{"compound": "silver(II) triflate", "space_group": "P-1", "method": "r²SCAN+rVV10", "ρ [g cm⁻³]": 3.02, "energy above the convex hull of competing phases [meV per atom]": 174, "cohesive energy [eV/atom]": 4.16}
{"compound": "Ca2CdN2", "space_group": "I4/mmm", "method": "r2SCAN", "ρ [g cm⁻³]": 4.28, "energy above the convex hull of competing phases [meV per atom]": 4, "cohesive energy [eV/atom]": 3.65}
{"compound": "Fe10LuSi2", "space_group": "C2/m", "method": "r2SCAN", "ρ [g cm⁻³]": 7.95, "energy above the convex hull of competing phases [meV per atom]": 26, "cohesive energy [eV/atom]": 4.83, "N(EF) [per eV per atom]": 0.68}
{"compound": "Co2O8RaV2", "space_group": "I41/acd", "method": "r²SCAN+U", "ρ [g cm⁻³]": 5.72, "energy above the convex hull of competing phases [meV per atom]": -17}
{"compound": "GaGd3N", "space_group": "Pm-3m", "method": "r2SCAN", "ρ [g cm⁻³]": 8.33, "energy above the convex hull of competing phases [meV per atom]": -8, "cohesive energy [eV/atom]": 4.95, "N(EF) [per eV per atom]": 0.31}
{"compound": "N2Ti3", "space_group": "Immm", "method": "r2SCAN", "ρ [g cm⁻³]": 5.03, "energy above the convex hull of competing phases [meV per atom]": 4, "cohesive energy [eV/atom]": 6.40, "N(EF) [per eV per atom]": 0.46}
{"compound": "lapieite (CuNiS3Sb)", "method": "r2SCAN", "ρ [g cm⁻³]": 5.04, "energy above the convex hull of competing phases [meV per atom]": -8, "cohesive energy [eV/atom]": 3.70, "experimental value": "density 4.97 g/cm³ (lapieite)"}
{"compound": "Cs2Se4Si", "space_group": "C2/m", "method": "r2SCAN", "ρ [g cm⁻³]": 3.96, "energy above the convex hull of competing phases [meV per atom]": -24, "cohesive energy [eV/atom]": 3.35}
{"compound": "AlN2Sc", "space_group": "Pna21", "method": "r²SCAN+rVV10", "ρ [g cm⁻³]": 3.44, "energy above the convex hull of competing phases [meV per atom]": 191, "cohesive energy [eV/atom]": 6.16}
{"compound": "MgZn4Se5", "space_group": "P3m1", "method": "r²SCAN+rVV10", "ρ [g cm⁻³]": 4.88, "energy above the convex hull of competing phases [meV per atom]": 17, "cohesive energy [eV/atom]": 3.13}
{"compound": "Cu8Ho8Pb7Pd", "space_group": "Fmm2", "method": "r2SCAN", "ρ [g cm⁻³]": 10.81, "energy above the convex hull of competing phases [meV per atom]": 103, "N(EF) [per eV per atom]": 0.41}
{"compound": "Ge3SiTi2", "space_group": "Pmma", "method": "PBEsol", "ρ [g cm⁻³]": 6.20, "energy above the convex hull of competing phases [meV per atom]": 16, "N(EF) [per eV per atom]": 0.26}
{"compound": "weberite-type Dy3O7Ta", "space_group": "C2221", "method": "r2SCAN", "ρ [g cm⁻³]": 8.87, "energy above the convex hull of competing phases [meV per atom]": -12}
{"compound": "B2La3N5", "space_group": "P21/c", "method": "r2SCAN", "ρ [g cm⁻³]": 6.16, "energy above the convex hull of competing phases [meV per atom]": -15, "cohesive energy [eV/atom]": 6.39, "experimental value": "B2La3N5 (monoclinic): density 6.162 g/cm³ (X-ray density)"}
{"compound": "Al4Th3", "space_group": "Immm", "method": "r²SCAN+rVV10", "ρ [g cm⁻³]": 7.51, "energy above the convex hull of competing phases [meV per atom]": 20, "cohesive energy [eV/atom]": 5.26, "N(EF) [per eV per atom]": 0.50}
{"compound": "SeTe2Zn3", "space_group": "Cc", "method": "r²SCAN+rVV10", "ρ [g cm⁻³]": 5.61, "energy above the convex hull of competing phases [meV per atom]": 13, "cohesive energy [eV/atom]": 2.73}